Calculated properties

| Crystal | Space group | System | Method | Remark | Result |
|---|---|---|---|---|---|
| gallium aluminum phosphide Ga$_{5}$AlP$_{6}$ | Cm, No. 8 | +1% biaxial strain in the (001) plane | GFN1-xTB (tight binding) | - | E$_{strain}$ 2.037 meV/atom; half-trace of the in-plane stress tensor (compression negative) 1.446 GPa |
| yttrium oxyorthogermanate | C2/c, No. 15 | +1.6% biaxial strain in the (001) plane | PET-OMAD-S (machine-learned potential) | - | E$_{strain}$ 4.395 meV/atom; half-trace of the in-plane stress tensor (compression negative) 3.096 GPa |
| hexagonal-diamond Ge | P63/mmc | +3.6% biaxial strain in the (0001) plane, other dimensions held | Tersoff (force field) | - | E$_{strain}$ 32.84 meV/atom; half-trace of the in-plane stress tensor (compression negative) 5.952 GPa |
| Li$_{3}$Hg intermetallic | Fm$\bar{3}$m, No. 225 | +0.8% biaxial strain in the (110) plane | MACE-MPA-0 (machine-learned potential) | - | E$_{strain}$ 0.365 meV/atom; half-trace of the in-plane stress tensor (compression negative) 0.408 GPa |
| gallium aluminum oxide Ga$_{3}$AlO$_{6}$ | Cm, No. 8 | +0.8% uniaxial strain along [010] | DFT (PBE) | - | E$_{strain}$ 0.500 meV/atom; σ (uniaxial, tension positive) 2.089 GPa |
| PtNi$_{3}$GeSi$_{3}$ | Pm, No. 6 | +1.5% uniaxial strain along [100] | DFT-LDA | doubtful | E$_{strain}$ 1.759 meV/atom |
| TaNbAl$_{10}$ intermetallic | P312, No. 149 | +1.5% biaxial strain in the (0001) plane | DFT (PBE) | - | E$_{strain}$ 3.031 meV/atom; half-trace of the in-plane stress tensor (compression negative) 2.215 GPa |
| SiGe$_{2}$N$_{4}$ | I$\bar{4}$2d, No. 122 | -0.5% biaxial strain in the (001) plane | DFT (PBEsol) | - | E$_{strain}$ 0.519 meV/atom; half-trace of the in-plane stress tensor (compression negative) -1.408 GPa |
| barium molybdenum sulfide BaMoS$_{4}$ | I4$_{1}$/a, No. 88 | -2% uniaxial strain along [001] | PET-MAD-S 1.6+D3(BJ) (machine-learned potential) | - | E$_{strain}$ 1.180 meV/atom; σ (uniaxial, tension positive) -0.688 GPa |
| cadmium zinc oxide CdZnO$_{2}$ | R3m, No. 160 | +1.12% shear strain between [11-20] and [0001] | DFT (PBEsol) | - | E$_{strain}$ 0.096 meV/atom; shearing stress 0.194 GPa |
| Ga3Al3As5Sb | P3m1 | +3% biaxial strain in the (10-10) plane, other dimensions held | SevenNet-l3i5 (machine-learned potential) | - | E$_{strain}$ 18.12 meV/atom; half-trace of the in-plane stress tensor (compression negative) 3.639 GPa |
| alpha-quartz SiO2 | P3221 | +1.5% biaxial strain in the (11-20) plane | Tersoff (force field) | - | E$_{strain}$ 2.248 meV/atom; half-trace of the in-plane stress tensor (compression negative) 1.744 GPa |
| cohenite (iron carbide) | - | +2% uniaxial strain along [001], other dimensions held | SevenNet-0 (machine-learned potential) | - | E$_{strain}$ 2.652 meV/atom; σ (uniaxial, tension positive) 4.425 GPa |
| tantalum vanadium oxide TaVO$_{5}$ | C2/m, No. 12 | +2% biaxial strain in the (001) plane, other dimensions held | PET-OMat-S (machine-learned potential) | - | E$_{strain}$ 10.71 meV/atom; half-trace of the in-plane stress tensor (compression negative) 4.897 GPa |
| Li3PS4 | I-42m | +2% uniaxial strain along [110], other dimensions held | DFT (PBEsol) | - | E$_{strain}$ 1.174 meV/atom; σ (uniaxial, tension positive) 0.965 GPa |
| Ga$_{4}$Te$_{3}$Se | P3m1, No. 156 | +2.25% biaxial strain in the (0001) plane | PET-OMAD-S+D3(BJ) (machine-learned potential) | - | E$_{strain}$ 7.830 meV/atom; half-trace of the in-plane stress tensor (compression negative) 1.989 GPa |